{"formula": "Zr6MoIn", "sg": "R-3", "xc": "r²SCAN", "CIE L*": 81, "CIELAB red-green coordinate a*": -1, "b* value": 3, "CIELAB chroma C*": 4}
{"formula": "Fe3Li4O16Sb2V3", "sg": "No. 1", "xc": "r²SCAN+U", "total magnetic moment per atom [μB per atom]": 0.32}
{"formula": "Cl2Cs", "sg": "No. 139", "xc": "r²SCAN+rVV10", "energy above the convex hull [meV per atom]": 28, "crystal binding energy relative to isolated atoms [eV/atom]": 2.77, "density ρ [g/cm³]": 3.04}
{"formula": "Au2La3Zn", "sg": "No. 65", "xc": "r²SCAN", "La–Au nearest-neighbor distance [Å]": 3.15, "La–Zn nearest-neighbor distance [Å]": 3.25}
{"formula": "HgKSeTl", "sg": "No. 216", "xc": "r²SCAN+rVV10 shifted to the HSE06 gap", "direct optical absorption coefficient α at λ = 589 nm [per μm]": 17, "ideal solar conversion efficiency of a 0.5 micron thick PV cell without phonon-assisted absorption [%]": 28.7}
{"formula": "CoNa2O6Pt2", "sg": "No. 12", "xc": "r²SCAN+U", "mean Bader charge on sodium atoms [e]": 0.88, "mean Bader charge on cobalt atoms [e]": 1.37, "mean Bader charge on platinum atoms [e]": 1.54, "mean Bader charge on oxygen atoms [e]": -1.04}
{"formula": "Ni2Sb2Sc", "sg": "No. 129", "xc": "r²SCAN", "abs. cross section per particle volume (small sphere in water, 400–700 nm) [μm²/μm³]": 17, "abs. cross section per particle volume (small sphere in water, 700–1350 nm) [μm²/μm³]": 5.1}
{"formula": "Sc2HfNiIr2Al3", "sg": "Amm2", "xc": "r²SCAN", "elastic constant C44 [GPa]": 27.1, "elastic constant C55 [GPa]": 86.1, "elastic constant C66 [GPa]": 92.3}
{"formula": "As2Cs5Ni", "sg": "No. 63", "xc": "r²SCAN+rVV10", "Ni–As nearest-neighbor distance [Å]": 2.29, "Cs–Ni nearest-neighbor distance [Å]": 3.56, "Cs–As nearest-neighbor distance [Å]": 3.58}
{"formula": "GaInRhS4", "sg": "No. 74", "xc": "r²SCAN", "abs. cross section per particle volume (small sphere in water, 400–700 nm) [μm²/μm³]": 8.8, "abs. cross section per particle volume (small sphere in water, 700–1350 nm) [μm²/μm³]": 10}
{"formula": "Ni12Pt3Zn", "sg": "No. 123", "xc": "r²SCAN", "g(E_F) [per eV per atom]": 1.02}
{"formula": "Cl6CsEu2", "sg": "No. 162", "xc": "r²SCAN+rVV10", "ΔE_f [eV/atom]": -2.59}
{"formula": "MnRuV4", "sg": "No. 123", "case": "99Ru Mössbauer spectrum", "xc": "r²SCAN", "Ru IS vs. Ru metal [mm/s]": 0.14, "Ru quadrupole coupling constant [mm/s]": -0.23, "Ru-site V_zz [×10²¹ V/m²]": -2.96, "(V_xx − V_yy)/V_zz at the Ru site": 0.00}
{"formula": "Y2ZnSe4", "sg": "Fd-3m", "xc": "r²SCAN+rVV10", "dE_g/dP [meV/GPa]": -26.3, "calculated bandgap volume deformation potential α_V [eV]": 1.67, "calculated logarithmic volume derivative of the minimum direct bandgap [eV]": 1.67, "bulk modulus under hydrostatic loading [GPa]": 63.5}
{"formula": "BiS6Sc2Tl3", "sg": "No. 12", "xc": "r²SCAN shifted to the HSE06 gap + spin-orbit coupling", "calculated absorption edge offset above E_g [eV]": 0.88, "optical absorption edge at 10 μm⁻¹ (direct transitions only) [eV]": 2.17, "direct optical absorption coefficient α at λ = 589 nm [per μm]": 8.9, "ideal solar conversion efficiency of a 0.5 micron thick PV cell without phonon-assisted absorption [%]": 11.4}
{"formula": "Na4Co7O14", "sg": "P-6", "xc": "r²SCAN+U", "total magnetic moment per atom [μB per atom]": 0.00}
{"formula": "As12Ru4Sr", "sg": "No. 204", "xc": "r²SCAN", "450 nm reflectance [%]": 48, "550 nm reflectance [%]": 47, "633 nm reflectance [%]": 41, "650 nm reflectance [%]": 40}
{"formula": "AlNiPtRh", "sg": "No. 119", "xc": "r²SCAN", "elastic constant C11 [GPa]": 315, "elastic constant C12 [GPa]": 139, "elastic constant C13 [GPa]": 195, "elastic constant C33 [GPa]": 264, "elastic constant C44 [GPa]": 128, "elastic constant C66 [GPa]": 113}
{"formula": "Br6KPbRb2", "sg": "No. 14", "xc": "r²SCAN+rVV10", "ΔE_f [eV/atom]": -1.48}
{"formula": "Ba2RuO3", "sg": "Immm", "xc": "r²SCAN", "average atomic basin volume of barium from Bader analysis [Å3]": 23.5, "average atomic basin volume of ruthenium from Bader analysis [Å3]": 17.7, "average atomic basin volume of oxygen from Bader analysis [Å3]": 13.6}
{"formula": "silver hexafluoroaluminate (Ag3AlF6)", "sg": "No. 14", "xc": "r²SCAN", "Al–F nearest-neighbor distance [Å]": 1.81, "Ag–F nearest-neighbor distance [Å]": 2.40}
{"formula": "Al2O8Sr3Zr", "sg": "No. 164", "xc": "r²SCAN + spin-orbit coupling", "SOC-induced valence-band spin splitting [meV]": 0.00, "valence-band spin-splitting strength α_v [eV Å]": 0.00, "conduction-electron spin splitting [meV]": 0.00, "conduction-band spin-splitting constant α [eV Å]": 0.00}
{"formula": "Mg6Ag2Zn", "sg": "P-3m1", "xc": "r²SCAN", "g(E_F) [per eV per atom]": 0.29}
{"formula": "InMg3", "sg": "No. 194", "xc": "r²SCAN", "remark": "metallic, and in good metals electrons carry most of the heat", "Wiedemann–Franz estimate of κ_e at T = 300 K [W/(m K)]": 75, "bulk-to-shear modulus ratio": 3.21, "longitudinal sound velocity [km/s]": 4.23, "S-wave velocity V_S [km/s]": 1.99, "mean sound speed [km/s]": 2.23, "Θ_D [K]": 237, "κ_L,min [W/(m K)]": 0.58}